Computed values

Q: What does r2SCAN+rVV10 on r2SCAN geometries give for Ga_i in amorphous Al₂O₃ (charge state q = +1, electron chemical potential at midgap, average over the cells' most stable sites) (remark: not checked against measurements; a learned potential made the glass)?
A: The solution energy with respect to elemental bulk Ga is 0.56 eV and the dissolution energy with respect to a free Ga atom is -2.47 eV.

Q: What does transition-state theory on rev-vdW-DF2//r2SCAN+rVV10 give for the reaction [C6H13S]* + Ru(EtCp)2 → EtCp* + [C6H13S]Ru(EtCp) (Ru(EtCp)2 = bis(ethylcyclopentadienyl)ruthenium) at a full inhibitor layer of hexanethiol (bound by HexSH → C6H13S* + ½ H2; 5.6 per nm²), less one molecule per cell, on pristine TiN(100) (in-plane cell area 1.78 nm², pressure of the gas 10 Pa) (remark: not checked against measurements; from a constrained structure, not a true saddle; the final products' energy is unknown; with estimated vibrations)?
A: The log10 of the net turnover frequency in s⁻¹ at 150 °C, neglecting competing reactions is -67.3, the log10 of the net turnover frequency in s⁻¹ at 250 °C, neglecting competing reactions is -54.6 and the log10 of the net turnover frequency in s⁻¹ at 350 °C, neglecting competing reactions is -45.9.

Task: estimate the transition-state theory on r2SCAN+rVV10 result for the reaction O-H* + Ru(C6H6)(chd) → O-Ru(C6H6)(chd·H)* (Ru(C6H6)(chd) = (benzene)(1,3-cyclohexadiene)ruthenium) on methylated a-SiO₂ slab modeling SiOCH, bearing 2.8 Si-CH₃ groups and 1.4 OH groups per nm² (in-plane cell area 1.45 nm², pressure of the gas 10 Pa) (remark: this method missed its lab check on sticking probabilities; a lower path may exist; one patch of a glass that a learned potential made; the slab may have a lower form).
Answer: Arrhenius activation energy E_a with the adsorbed state as initial state, T = 250 °C 1.00 eV, lg(A/s⁻¹) for the forward reaction of the adsorbed reactant, T = 250 °C 11.7, log10 of the rate constant from the adsorbed state in s⁻¹ at 250 °C 2.1, log10 k_r (reverse reaction, k_r in s⁻¹) at 250 °C 4.5 and log10(r_fwd / s⁻¹) per site at 250 °C, reverse reaction neglected -5.1

Task: estimate the ωB97M-V/SMD//B3LYP-D4 with no outer waters result for aqueous [IrCl3(H2O)3] (octahedral, singlet).
Answer: intrinsic atomic orbital partial charge on iridium 1.09 e, average net charge per Cl ligand from IAO population analysis -0.58 e, mean IAO charge of the aqua ligands 0.22 e and IAO charge on the most positive H 0.446 e